First-principles data

Li2O6SiW (P4/m, no. 83) by r2SCAN meta-GGA -> cell volume per atom 9.4 Å³/atom
B7GaN8 (Imm2, no. 44), pressure: 0.5 GPa by rev-vdW-DF2 -> effective mass of electrons 0.56 mₑ
C6GeSi5 (P3m1, no. 156), lattice parameters set to SnSi5C6 values by DFT (PBE) -> reciprocal of the direction-averaged inverse hole effective mass 0.519 mₑ
zinc-blende ZnO by SCAN -> VRH Poisson's ratio 0.346, longitudinal wave speed cL in a polycrystal 6.372 km/s, transverse sound velocity vt of the polycrystalline aggregate 3.094 km/s, θD from the mean sound velocity 454.4 K [measured: ZnO (P63mc): transverse speed of sound = 2.945 km/s (300 K); ZnO (hexagonal, point group 6mm, P63mc): longitudinal speed of sound = 6400 m/s, or 6.4 km/s (single crystal, extensional mode); ZnO (wurtzite, P63mc): Poisson's ratio = 0.35 (single crystal, average computed from measured stiffnesses), Debye temperature = 416 K (calorimetric, low-temperature limit)]
rutile vanadium(IV) oxide (P4_2/mnm, no. 136) by r2SCAN meta-GGA -> mean density of states in a window of roughly ±0.2 eV centred on EF 0.865 states/eV per atom
ordered In0.75Ga0.25Sb0.25As0.75 (Pm, no. 6) by HSE03 (remark: doubtful: the step to a band edge, which was taken from another method's bands, may not hold here) -> theoretical band-gap energy 0.00 eV
LiLaRu2O6 (P4/mmm) by SevenNet-l3i5 (machine-learned potential) -> C44 14.89 GPa, VRH Poisson's ratio 0.413, longitudinal wave speed cL in a polycrystal 5.917 km/s, transverse sound velocity vt of the polycrystalline aggregate 2.281 km/s, θD from the mean sound velocity 333.4 K
Ge2SbScSe5 (P3m1, no. 156) by PBE0 -> theoretical band-gap energy 1.54 eV
Ga7P6As (R3m) by DFT (PBEsol) -> theoretical band-gap energy 1.22 eV
CuH12N2O6Sn (P-1, no. 2), under biaxial strain of +3% in the (100) plane by rev-vdW-DF2 -> theoretical band-gap energy 0.75 eV
ordered Hf0.25Zr0.75O2 (Pmm2, no. 25) by MACE-MPA-0 (machine-learned potential) -> ΔEf -3.54 eV/atom
CoNi3O4 (Cmmm, no. 65), uniaxial strain ∥ [001]: +3% by DFT (PBE) -> a-axis lattice constant 5.966 Å, lattice parameter b 8.317 Å, lattice constant c 3.086 Å, D_calc 6.486 g/cm^3, avg. NN distance rNN 2.077 Å, smallest first-neighbour distance of cobalt 2.068 Å